First-principles data

Ru6Hf5Mg (Immm, #71) by DFT-r2SCAN => wavelength (dip in reflectance) 470 nm, reflectance (dip in reflectance) 44 %
Al3Au2Mg2 (C2/m, #12) by DFT-r2SCAN => wavelength (dip in reflectance) 520 nm, reflectance (dip in reflectance) 61 %
InZn2Ag7Sb2 (Cmmm, #65) by DFT-r2SCAN => wavelength (dip in reflectance) 530 nm, reflectance (dip in reflectance) 64 %
TlS (R-3m) by r2SCAN+rVV10 => wavelength (dip in reflectance) 610 nm, reflectance (dip in reflectance) 32 %
antiperovskite PdFe3N by DFT-r2SCAN => wavelength (dip in reflectance) 610 nm, reflectance (dip in reflectance) 45 %
IrCa2B (R3m, #160) by r2SCAN+rVV10 => wavelength (dip in reflectance) 520 nm, reflectance (dip in reflectance) 30 %
Sn3Ir2NiLa3 (P-62m, #189) by DFT-r2SCAN => wavelength (dip in reflectance) 520 nm, reflectance (dip in reflectance) 47 %
ZnAl (R-3m) by DFT-r2SCAN => wavelength (dip in reflectance) 610 nm, reflectance (dip in reflectance) 75 %
ZnMgCa2N (P4/mmm, #123) by DFT-r2SCAN => wavelength (dip in reflectance) 570 nm, reflectance (dip in reflectance) 24 %
Mn7EuO12 (Im-3, #204) by r2SCAN+U => wavelength (dip in reflectance) 620 nm, reflectance (dip in reflectance) 12 %
Sc4SiTe2Se (P2/m) by DFT-r2SCAN => wavelength (dip in reflectance) 440 nm, reflectance (dip in reflectance) 31 %
Heusler GaHfCo2 by DFT-r2SCAN => wavelength (dip in reflectance) 540 nm, reflectance (dip in reflectance) 44 %
PdRhLaSb2 (P4/nmm, #129) by DFT-r2SCAN => wavelength (dip in reflectance) 620 nm, reflectance (dip in reflectance) 39 %
Sc6Ge2Te3Se (C2/m, #12) by DFT-r2SCAN => wavelength (dip in reflectance) 490 nm, reflectance (dip in reflectance) 34 %
YPd2Ga (P63/mmc) by DFT-r2SCAN => wavelength (dip in reflectance) 500 nm, reflectance (dip in reflectance) 32 %
Bi3SnAg4Ba2 (P-4m2, #115) by r2SCAN+rVV10 => wavelength (dip in reflectance) 670 nm, reflectance (dip in reflectance) 38 %
Zr3MgN (Pm-3m, #221) by DFT-r2SCAN => wavelength (dip in reflectance) 590 nm, reflectance (dip in reflectance) 45 %
Au2Pt2Sr3Ge4 (Immm, #71) by DFT-r2SCAN => wavelength (dip in reflectance) 610 nm, reflectance (dip in reflectance) 46 %
Pt5Sc4Y (P4/mmm, #123) by DFT-r2SCAN => wavelength (dip in reflectance) 420 nm, reflectance (dip in reflectance) 18 %
Ga3PdRh2Sc3 (P-62m, #189) by DFT-r2SCAN => wavelength (dip in reflectance) 480 nm, reflectance (dip in reflectance) 48 %
PtSrGe2Si (I4mm, #107) by DFT-r2SCAN => wavelength (dip in reflectance) 490 nm, reflectance (dip in reflectance) 43 %
Pd6LaP4 (P-6m2, #187) by DFT-r2SCAN => wavelength (dip in reflectance) 480 nm, reflectance (dip in reflectance) 36 %
WSe2 (C2/m, #12) by r2SCAN+rVV10 => wavelength (dip in reflectance) 700 nm, reflectance (dip in reflectance) 31 %
TlCdLa (P6_3/mmc, #194) by DFT-r2SCAN => wavelength (dip in reflectance) 420 nm, reflectance (dip in reflectance) 42 %
Ga4Ti2Hf (I4/mmm, #139) by DFT-r2SCAN => wavelength (dip in reflectance) 550 nm, reflectance (dip in reflectance) 44 %
Cu4Y3Ge2Si2 (Immm, #71) by DFT-r2SCAN => wavelength (dip in reflectance) 550 nm, reflectance (dip in reflectance) 45 %
BaZn2Sn2 (I4/mmm) by DFT-r2SCAN => wavelength (dip in reflectance) 450 nm, reflectance (dip in reflectance) 55 %
SrNiPdBi2 (P21/m) by DFT-r2SCAN => wavelength (dip in reflectance) 500 nm, reflectance (dip in reflectance) 30 %
SnAu2Ca (Fm-3m, #225) by DFT-r2SCAN => wavelength (dip in reflectance) 530 nm, reflectance (dip in reflectance) 68 %
La5SbTe4 (I4/mmm, #139) by r2SCAN+rVV10 => wavelength (dip in reflectance) 700 nm, reflectance (dip in reflectance) 19 %
RuBe2 (P63/mmc) by DFT-r2SCAN => wavelength (dip in reflectance) 400 nm, reflectance (dip in reflectance) 54 %
Ir3YB4 (P6_3/m, #176) by DFT-r2SCAN => wavelength (dip in reflectance) 400 nm, reflectance (dip in reflectance) 45 %